Simulation summary

Task: estimate the WC result for a cobalt-for-nickel substitution (Co$_\text{Ni}$) (next to 4 Fe and 8 Ni) in Fe$_4$Pt$_4$Ni$_5$ (P-1, triclinic) (1/10 substitution).
Answer: mean density of states in a window of roughly ±0.4 eV centred on E$_F$ 0.851 states/eV per atom, spin polarization ratio near the Fermi energy -48.50 %, total spin moment per cell 34.1 μ_B and maximum local spin moment 2.991 μ_B

Task: estimate the r2SCAN+rVV10 result for a manganese-for-iron substitution (Mn$_\text{Fe}$) (12-fold site) in Fe$_6$Ga$_2$N (P4/mmm, tetragonal) (1/24 substitution).
Answer: mean density of states in a window of roughly ±0.4 eV centred on E$_F$ 0.580 states/eV per atom, spin polarization ratio near the Fermi energy -48.44 %, total spin moment per cell 60.52 μ_B and maximum local spin moment 3.333 μ_B

Task: estimate the PBEsol result for Pb$_2$CdTe$_3$ (P-3m1, trigonal).
Answer: computed electronic band gap 0.00 eV

Q: What does PBEsol0 give for Sn4RuP4 (P1)?
A: The computed electronic band gap is 2.00 eV.

Q: What does HSE06 give for the (11-20) surface plane of Rb$_2$LiCoCl$_6$ (P-3m1, trigonal) (d$_{slab}$ = 13.7 Å)?
A: The conduction band minimum below the vacuum level is 4.24 eV.

Q: What does PBEsol give for a neutral Sb vacancy (site 2 of 2) in Sr8Sb5Te (I-4) (28-atom cell)?
A: The mean density of states in a window of roughly ±0.4 eV centred on E$_F$ is 0.109 states/eV per atom.

Q: What does HSE06 give for a bismuth-for-magnesium substitution (Bi$_\text{Mg}$) in Li$_2$MgBr$_4$ (Cmmm, orthorhombic) (1/8 substitution)?
A: The computed largest energy gap near the Fermi level is 3.121 eV, the computed gap between the highest occupied and lowest unoccupied levels is 1.303 eV and the total spin moment per cell is 1 μ_B.

Task: estimate the HSE06 result for the (10-10) surface plane of ScNiSn (P-62m, hexagonal) (d$_{slab}$ = 6.2 Å).
Answer: mean density of states in a window of roughly ±0.2 eV centred on E$_F$ 0.536 states/eV per atom

Q: What does r2SCAN+rVV10 give for the (110) surface plane of Pt$_4$NiAu (P4/mmm, tetragonal) (d$_{slab}$ = 7.8 Å)?
A: The net magnetic moment μ is 0.32 μ_B/atom.

Task: estimate the r2SCAN result for neutral antisite indium on the aluminum sublattice (In_Al) (site 1 of 3) in ordered In0.2Ga0.2Al0.6N (No. 44) (50-atom supercell).
Answer: computed largest energy gap near the Fermi level 2.325 eV and computed gap between the highest occupied and lowest unoccupied levels 2.325 eV

Task: estimate the r2SCAN+D3(BJ) result for a neutral Sr vacancy (site 1 of 2) in Sr4MoAlO8 (Cmmm) (28-atom cell) (remark: doubtful: differences from other cells or methods may come from unequal k-meshes, smearings or other settings).
Answer: maximum local spin moment 0.000 μ_B

Task: estimate the HSE06 result for a (1 1 0) slab of Fr2NaAlCl6 (francium sodium aluminum chloride) (Fm-3m, no. 225) (10.9 Å thick film).
Answer: computed electronic band gap 4.98 eV

Task: estimate the PET-OMat-S (machine-learned potential) result for a phosphorus-for-sulfur substitution (P$_\text{S}$) in In$_3$Se$_2$S (C2/m, monoclinic) (1/6 substitution) (remark: doubtful: it includes the strain energy of another functional's geometry).
Answer: energy of substitution 1.60 eV

Q: What does PBEsol give for a neutral aluminum antisite on the phosphorus site (Al$_\text{P}$) (4-fold site) in La$_2$Ni$_4$AlP$_3$ (P-4m2, tetragonal) (30-site supercell)?
A: The mean density of states in a window of roughly ±0.4 eV centred on E$_F$ is 0.592 states/eV per atom.

Q: What does DD-RSH-CAM give for Mg$_2$MnI$_6$ (P-31m, trigonal)?
A: The maximum local spin moment is 4.792 μ_B.

Q: What does HSE06 give for Lu substituting for Pt in PtCoO2 (R-3m) (1 in 7)?
A: The energy of substitution is -3.91 eV.

Task: estimate the PBEsol result for a cobalt-for-copper substitution (Co$_\text{Cu}$) (site 2 of 2) in Y$_2$Cu$_2$Te (P-6m2, hexagonal) (1/12 substitution).
Answer: mean density of states in a window of roughly ±0.4 eV centred on E$_F$ 0.648 states/eV per atom

Task: estimate the HSE06 result for a lead-for-niobium substitution (Pb$_\text{Nb}$) in Nb$_2$GaC MAX phase (1/16 substitution).
Answer: mean density of states in a window of roughly ±0.4 eV centred on E$_F$ 0.344 states/eV per atom

Task: estimate the HSE06 result for a carbon-for-boron substitution (C$_\text{B}$) in CsB$_3$H$_3$ (Fm-3m, cubic) (1/24 substitution) (remark: doubtful: it includes the strain energy of another functional's geometry).
Answer: energy of substitution 3.17 eV

Task: estimate the v2-sregTM result for a (101) film of BaMg (about 12 Å thick).
Answer: vacuum work function 2.55 eV

Task: estimate the MS2 result for a neutral gallium antisite on the arsenic site (Ga$_\text{As}$) (next to 2 Al and 2 Ga) in GaAl$_5$P$_4$As$_2$ (Cm, monoclinic) (36-site supercell) (remark: doubtful: the moment doesn't fit the electron count, so bands are partly filled on this k-mesh).
Answer: computed largest energy gap near the Fermi level 0.913 eV and computed gap between the highest occupied and lowest unoccupied levels 0.000 eV

Q: What does r2SCAN give for the (110) surface plane of Ir$_4$CoAl$_5$ (P4/mmm, tetragonal) (d$_{slab}$ = 8.4 Å) (remark: doubtful)?
A: The surface energy γ is 2.22 J/m^2.

Q: What does r2SCAN-L give for ZrSnS3Se (Cm) (remark: doubtful: it includes the strain energy of another functional's geometry)?
A: The E$_f$ is -1.03 eV/atom.

Task: estimate the LDA result for the (11-20) surface of LaY4Al2 (R-3m) (8.0 Å film) (remark: doubtful: it includes the strain energy of another functional's geometry).
Answer: surface energy γ 1.19 J/m^2